* Rb₂SbF₅ (Cmcm, No. 63): r²SCAN depth of the in-gap state of the self-trapped hole 3.11 eV, E_ST (hole) 1.41 eV
* RbTl(BF₄)₂ (R3̄m, No. 166): r²SCAN depth of the in-gap state of the self-trapped hole 3.71 eV, E_ST (hole) 1.52 eV